Computed values

formula	symmetry	theory	result
Cu2InAlS4	I-4	r2SCAN	m*_DOS (electrons) 0.21 m0; 300 K effective density of conduction-band states N_C 2.3e+18 cm⁻³; energy separation between the two lowest conduction bands 1.23 eV; hole effective mass 1.5 m0; m_dh* 2.8 m0; valence band effective density of states N_v at 300 K 1.2e+20 cm⁻³
Tl3Re2OCl10	I4/mmm	r2SCAN+rVV10	m*_DOS (electrons) 3.6 m0; 300 K effective density of conduction-band states N_C 1.7e+20 cm⁻³; energy offset of the next same-spin conduction band 0.71 eV; hole effective mass 3.7 m0; m_dh* 4.5 m0; valence band effective density of states N_v at 300 K 2.4e+20 cm⁻³
Rb2Cu2ThS4	C2/m	r2SCAN	m*_DOS (electrons) 1.8 m0; 300 K effective density of conduction-band states N_C 6.2e+19 cm⁻³; energy separation between the two lowest conduction bands 0.87 eV; hole effective mass 1.3 m0; m_dh* 3.5 m0; valence band effective density of states N_v at 300 K 1.6e+20 cm⁻³
In2VF4	I4/mmm	r2SCAN+U	m*_DOS (electrons) 1.1 m0; 300 K effective density of conduction-band states N_C 3.1e+19 cm⁻³; energy offset of the next same-spin conduction band 0.04 eV; m_dh* 35 m0; valence band effective density of states N_v at 300 K 5.2e+21 cm⁻³; energy separation to the next valence band of the same spin 0.00 eV
C6H5ClIN	P2_12_12_1	r2SCAN+rVV10	m*_DOS (electrons) 6.9 m0; 300 K effective density of conduction-band states N_C 4.6e+20 cm⁻³; energy separation between the two lowest conduction bands 0.00 eV; hole effective mass 5.6 m0; m_dh* 7.8 m0; valence band effective density of states N_v at 300 K 5.4e+20 cm⁻³
CuInHfTe3	P21/m	r2SCAN+rVV10	m*_DOS (electrons) 0.83 m0; 300 K effective density of conduction-band states N_C 1.9e+19 cm⁻³; energy separation between the two lowest conduction bands 0.07 eV; hole effective mass 0.53 m0; m_dh* 1.2 m0; valence band effective density of states N_v at 300 K 3.2e+19 cm⁻³
KTl3Co2Cl8	P-3m1	r2SCAN+U+rVV10	m*_DOS (electrons) 11 m0; 300 K effective density of conduction-band states N_C 8.8e+20 cm⁻³; energy offset of the next same-spin conduction band 0.00 eV; hole effective mass 9.7 m0; m_dh* 9.1 m0; valence band effective density of states N_v at 300 K 6.9e+20 cm⁻³
TlWAsO6	Ima2	r2SCAN	m*_DOS (electrons) 1.3 m0; 300 K effective density of conduction-band states N_C 3.8e+19 cm⁻³; energy separation between the two lowest conduction bands 0.87 eV; hole effective mass 3.4 m0; m_dh* 7.2 m0; valence band effective density of states N_v at 300 K 4.9e+20 cm⁻³
C10H10ClCrNO3	P-1	r2SCAN+rVV10	m*_DOS (electrons) 19 m0; 300 K effective density of conduction-band states N_C 2.1e+21 cm⁻³; energy separation between the two lowest conduction bands 0.00 eV; hole effective mass 18 m0; m_dh* 12 m0; valence band effective density of states N_v at 300 K 1.1e+21 cm⁻³
ZnPtO3	R-3	r2SCAN	m*_DOS (electrons) 4.5 m0; 300 K effective density of conduction-band states N_C 2.4e+20 cm⁻³; energy separation between the two lowest conduction bands 0.56 eV; hole effective mass 1.9 m0; m_dh* 6.3 m0; valence band effective density of states N_v at 300 K 4e+20 cm⁻³
K3Ag3As2	R-3m	r2SCAN+rVV10	m*_DOS (electrons) 0.42 m0; 300 K effective density of conduction-band states N_C 6.9e+18 cm⁻³; energy separation between the two lowest conduction bands 0.95 eV; hole effective mass 0.90 m0; m_dh* 1.4 m0; valence band effective density of states N_v at 300 K 4.4e+19 cm⁻³
RbBiOsO6	P312	r2SCAN	m*_DOS (electrons) 10 m0; 300 K effective density of conduction-band states N_C 8.5e+20 cm⁻³; energy separation between the two lowest conduction bands 0.00 eV; hole effective mass 1.3 m0; m_dh* 4.0 m0; valence band effective density of states N_v at 300 K 2e+20 cm⁻³